With harmonic transition-state theory on optB88-vdW//rev-vdW-DF2, we obtain for HfNBr2* → HfBr2* + N* on the Hf/N-terminated HfN(100) surface (remark: the same calculation in rev-vdW-DF2 missed its lab check on barriers; the program warned about an electronic state) a lg(k_fwd/s⁻¹) at 200 °C of -19.5, a lg(k_fwd/s⁻¹) at 300 °C of -13.8, a lg(k_fwd/s⁻¹) at 400 °C of -9.9 and a log10 of the reverse rate constant in s⁻¹ at 300 °C, per site at unit coverages of 6.7.
With HSE06-D3(BJ)//r2SCAN+rVV10, we obtain for the reaction SiHCl3(g) → SiHCl2* + Cl* (dissociative adsorption) at the two atoms of one dimer (bare Si and bare Si) on Si(001)-(2×1) with H on the surrounding sites and one C atom in the nearest non-bonded equivalent top-layer site (slab model with a 2.36 nm² lateral cell) (remark: r2SCAN+rVV10 missed its lab check on barriers) an Ea from the adsorbed state of 0.26 eV, a TS energy vs. separated reactants of -0.36 eV, a ΔE‡_rev of 2.30 eV and an Ea,overall (largest energy increase from any state to a later one) of 0.26 eV.
With LAK on r2SCAN geometries, we obtain for a Ga atom (neighbours O at 1.80, 1.86 and 1.88 Å; H at 1.61 Å; nearest metal In at 3.02 Å; 1.61 Å from the defect) at an O vacancy holding one H (charge 0; as H on metal; the missing O was bonded to 1 In and 2 Ga; nearest metals Ga at 1.9 Å, In at 2.6 Å, Ga at 2.7 Å, In at 3.0 Å and In at 3.6 Å) in a-In–Ga–Zn–O with cation ratio In:Ga:Zn = 1:2:1 (remark: a learned potential made the glass; this form is never the stable one in HSE06) a s-orbital spin population in the atom's PAW sphere of 0.013 electrons, a p-electron spin moment of the atom within its PAW sphere of 0.016 electrons and a d-orbital spin population in the atom's PAW sphere of 0.002 electrons.
With transition-state theory on HSE06-D3(BJ)//r2SCAN+rVV10, we obtain for the reaction O-H* + Hf(NMe2)4 → O-Hf(NMe2)3* + HNMe2 (Hf(NMe2)4 = tetrakis(dimethylamido)hafnium) at a full inhibitor layer of aniline (bound by aniline + OH* → C6H6N* + H2O; 3.6 per nm²), less one molecule per cell, on wurtzite-type CoO(0001) surface with a bridging OH coverage of 5.7 nm⁻² (model of the native oxide of Co) (A = 1.40 nm², P = 10 Pa) (remark: not checked against measurements; other bonds change too; the reference layer relaxed to a lower form; with estimated vibrations) a log10 of the site-normalized net reaction rate in s⁻¹ at 150 °C, with competing channels neglected of -8.0, a log10 of the site-normalized net reaction rate in s⁻¹ at 250 °C, with competing channels neglected of -7.5 and a log10 of the site-normalized net reaction rate in s⁻¹ at 350 °C, with competing channels neglected of -7.1.
Calculations on the band of the antisymmetric deformation of CH3 bonded to N (4 modes per cell) at the reacting site after the step O-H* + SiMe2(NMe2)2 → O-SiMe2(NMe2)* + HNMe2 on hydroxylated monoclinic HfO2(-111) with terminal and bridging OH densities of 2.3 and 2.3 nm⁻² respectively (computational cell 1.3 nm² in area) with r2SCAN+rVV10 (remark: not checked against measurements; the product may have lower forms) yield an out-of-plane IR intensity per cell of 13 km/mol.
Calculations on the reaction In* + 3 CH3SH(g) → In vacancy holding 3 H + In(SCH3)3(g) at a top In atom (originally bonded to 5 O) on clean In2O3(111) surface of the bixbyite phase (periodic surface cell, 1.78 nm² in area) with r2SCAN+rVV10 (remark: this method missed its lab check on which materials etch) yield an overall reaction energy per atom removed of -0.44 eV.
Calculations on MnP-type nickel monosilicide [#62] (r²SCAN geometry, b < a < c setting) with DFT-PBEsol yield a ρλ along the a axis at constant λ of 10.5 ×10⁻¹⁶ Ω m², a product of bulk resistivity and electron mean free path for current along b, with constant mean free path of 12.8 ×10⁻¹⁶ Ω m², a product of bulk resistivity and electron mean free path for current along c, with constant mean free path of 14.5 ×10⁻¹⁶ Ω m² and a ρλ product (constant mean free path, from the direction-averaged conductivity) of 12.4 ×10⁻¹⁶ Ω m².
Calculations on the gas-phase silylation ScBr3 + SiH4 → Sc(SiH3)Br2 + HBr with ωB97M-V//ωB97X-D3(BJ) (remark: not checked against measurements) yield a ΔrH(298 K) of 221.0 kJ mol⁻¹, a reaction Gibbs energy ΔrG at 100 °C and 1 bar of 210.6 kJ mol⁻¹, a reaction Gibbs energy ΔrG at 200 °C and 1 bar of 207.8 kJ mol⁻¹, a reaction Gibbs energy ΔrG at 300 °C and 1 bar of 204.9 kJ mol⁻¹ and a reaction Gibbs energy ΔrG at 400 °C and 1 bar of 201.9 kJ mol⁻¹.
With r2SCAN-D4//ωB97X-D3(BJ), we obtain for gaseous Sn(O2CH)2 (name: bis(formato)tin) (remark: not checked against measurements) a vertical ionization energy of 9.41 eV, an adiabatic ionisation energy of 9.11 eV, an adiabatic electron affinity EA_ad (anion undergoes rearrangement) of 1.04 eV and a VDE of the rearranged anion of 2.06 eV.
With r2SCAN+rVV10, we obtain for a single Al adatom on Al(111) with Ge in a quarter of its top layer (remark: the added element's arrangement is assumed) a minimum adatom–Al distance at the TS of the lowest-barrier hop of 2.60 Å, an adatom z coordinate at the saddle point of the easiest hop, with the clean surface's topmost atom at z = 0 of 1.92 Å and a magnitude of the adatom's Hirshfeld spin moment at the transition state of the lowest-barrier hop of 0.00 μ_B.
Calculations on the reaction MoO(Cp)* → Mo(Cp)* + O* on Mo(321) with RPBE//rev-vdW-DF2 (remark: this method puts whole depositions too far uphill) yield a ΔrE for separately adsorbed species of 0.17 eV.
With transition-state theory on r2SCAN+rVV10, we obtain for the reaction HfCl4 → HfCl3* + Cl* at a full inhibitor layer of aniline (bound by aniline → C6H6N* + ½ H2; 4.3 per nm²), less one molecule per cell, on bare NiAl(110) slab (A = 0.92 nm², P = 10 Pa) (remark: not checked against measurements; from a constrained structure, not a true saddle; the top may be a constrained point on the way into the layer; with estimated vibrations) a log10 of the frequency factor for reaction of the adsorbed molecule in s⁻¹ at 250 °C of 13.5 and a base-10 logarithm of the unimolecular rate constant from the adsorbed state in s⁻¹ at 250 °C of 7.7.
Calculations on tBuCOOH adsorbed on Si0.5Ge0.5(100)-(2×1), with one H on each dimer atom (coverage 0.82 per nm², reacted: C5H11O2 (with H from the surface, on Si)) with HSE06-D3//r2SCAN+rVV10 (remark: not checked against measurements; one random arrangement of the alloy; other products may be lower) yield an energy change on reactive adsorption of the gas-phase molecule (negative if exothermic) of -1.29 eV.
With transition-state theory on rev-vdW-DF2//r2SCAN+rVV10, we obtain for the reaction [C2F3O2]* + Ru(EtCp)2 → EtCp* + [C2F3O2]Ru(EtCp)* (Ru(EtCp)2 = bis(ethylcyclopentadienyl)ruthenium) at a full inhibitor layer of CF3COOH (bound by CF3COOH → C2O2F3* + ½ H2; 6.3 per nm²), less one molecule per cell, on pristine Ru(0001) (A = 1.57 nm², P = 10 Pa) (remark: not checked against measurements; from a constrained structure, not a true saddle; with estimated vibrations) a base-10 logarithm of the unimolecular rate constant from the adsorbed state in s⁻¹ at 250 °C of -42.7.
Calculations on the W_In–Li_Zn center in IGZO [#10] (cations ordered, energetically most favourable configuration at each charge) with DFT-r2SCAN (remark: not checked against measurements) yield a relaxation volume of the defect with charge 0 of -4.9 Å³.
Calculations on antipolar orthorhombic (Pbca) ZrO2 with Al on 3.12% of the cation sites, Ga on 3.12% of the cation sites and compensating vacancies on 1.56% of the O sites (stress-free, one quasi-random Zr30AlGaO63 cell) with r2SCAN+rVV10 yield a volume per cation of 33.37 Å³.